Calculated properties

When an isolated Ta adatom on the bare TaC(100) surface is calculated with r²SCAN+rVV10 (remark: this method missed its lab check on metal adatoms), the adsorption energy from the free atom (negative if bound) is -5.163 eV. When the reaction La-O + H2O → La-OH + H-O of one molecule with one La-O bond in amorphous LaAlO3 (mean over 3 typical bonds) is calculated with PBE0-D3(BJ) on r²SCAN+rVV10 geometries (remark: the same calculation in r2SCAN+rVV10 missed its lab check on reaction energies; a learned potential made the glass; the search is unsure in glasses with a metal; many such bonds gave no path; at some sites the attacked bond doesn't fully break; at some sites it includes a lasting rearrangement of the glass), the reaction energy (from the free gas and the empty glass, negative if favourable) is -0.30 eV. We ran r2SCAN meta-GGA on fcc Cu(100) with one adsorbed F atom per cell (102 Å² surface cell) (remark: not checked against measurements) and found that its fraction of reflected electrons that keep their in-plane wavevector is 0.84 and its fraction of electrons reflected into another band is 0.00. When a wurtzite Al<sub>0.67</sub>Sc<sub>0.33</sub>N(0001) film sandwiched between two Pt(111) electrodes under short-circuit boundary conditions (10 cation planes thick, ordered alloy with zigzag chains of the rarer cation, fcc Pt strained to fit the film, abrupt single-domain model) is calculated with r²SCAN+rVV10 (remark: not checked against measurements), the out-of-plane polarization in the film's middle as a share of the bulk's is 101 %. We ran r2SCAN meta-GGA on an O atom (bonded to 1 Ga and 2 Zn; 3.48 Å from the defect) at interstitial H (charge -1; as a hydroxyl; nearest metals Zn at 2.4 Å, In at 2.5 Å, In at 2.5 Å, In at 2.6 Å and Ga at 2.9 Å) in amorphous InGaZnO<sub>4</sub> with a low mass density of 5.53 g cm⁻³ (remark: not checked against measurements; a learned potential made the glass; it may ionize in a larger cell; metals trap two of the electrons, and in HSE06 such forms are almost never as stable as charge +1; without the cell's charged background, about 0.2 eV higher per unit of positive charge; with the core hole its sign may differ) and found that its initial-state O 1s binding-energy shift (relative to its element's mean in the defect-free film) is -0.05 eV and its initial-state O 1s binding-energy shift (relative to the same atom without the defect) is -0.04 eV. We ran HSE06 hybrid DFT on W on Si's site in 4H-SiC (P63mc) (4H polytype, quasi-cubic (k) Si site, charge +2) (remark: from a small supercell, whose images affect the defect strongly) and found that its on-site force constant of W (softest direction) is 35.5 eV/Å², its on-site force constant of W (intermediate direction) is 42.1 eV/Å² and its on-site force constant of W (stiffest direction) is 42.1 eV/Å². When Si substituting for Ni at the Σ11 (113)[1-10] symmetric tilt grain boundary in fluorite NiSi2 (substituting for Ni 1.9 Å from the boundary plane, one antisite atom per 0.72 nm²) is calculated with r2SCAN meta-GGA (remark: not checked against measurements), the segregation energy from a substitutional site in bulk NiSi2 (negative if bound) is -0.61 eV. We ran r²SCAN with semicore states on an O atom (bonded to 2 Ga and 1 Zn at 1.82 to 2.12 Å) in amorphous Ga-Zn-O with Ga:Zn = 5:1 (defect-free, quenched sample 1) (remark: such values missed their lab check; a learned potential made the glass) and found that its quadrupole coupling C_Q of ¹⁷O is 5.29 MHz. When the reaction O-Hf(NEtMe)2(OH)* + H2O → O-Hf(NEtMe)(OH)2* + HNEtMe (co-reactant's ligand exchange; following O-H* + Hf(NEtMe)4 → O-Hf(NEtMe)3* + HNEtMe and then O-Hf(NEtMe)3* + H2O → O-Hf(NEtMe)2(OH)* + HNEtMe; the grafted Hf is bonded to one O and one OH of the surface) on hydroxylated α-cristobalite SiO<sub>2</sub>(101) with 4.9 single silanols per nm² (1.63 nm² cell) is calculated with HSE06-D3(BJ)//r²SCAN+rVV10 (remark: not checked against measurements), the adsorption energy before reaction (negative if bound) is -0.83 eV, the reaction energy (from the separated reactants to the separated products) is -0.30 eV, the reaction energy (from the separated reactants to the separated products, at the best site found) is -0.57 eV, the reaction energy (from the separated reactants to the adsorbed products, before desorption) is -0.98 eV and the desorption energy of the gaseous product is 0.68 eV. We ran PBEsol on HSE06 geometries on Cu on C's site in C (Fd-3m) (charge -2, spin 1/2, about Cs symmetry, nucleus: Cu with 6 C at 1.78 to 2.49 Å, part of the defect and with the most spin) (remark: not checked against measurements) and found that its quadrupole coupling eQVzz/h of ⁶³Cu is -120 MHz. We ran HSE06-D3(BJ)//r²SCAN+rVV10 on the etch step (*Ge)SiF3 → *GeF + SiF2(g) (SiF2 leaving; once the site has reacted with 2 F2; Ge in place of three of the site's Si neighbours) on Si(100)-(2×1) slab fully F-capped at the dimers, one F per dimer atom (1.18 nm² cell) (remark: r2SCAN+rVV10 missed its lab check on desorption) and found that its reaction energy (to the separated products) is 3.38 eV and its desorption energy of the gaseous product is 0.55 eV. We ran optB88-vdW//rev-vdW-DF2 on the reaction CHNH* → CH* + NH* on W(110) (remark: not checked against measurements) and found that its reaction energy (each species adsorbed separately) is -1.39 eV.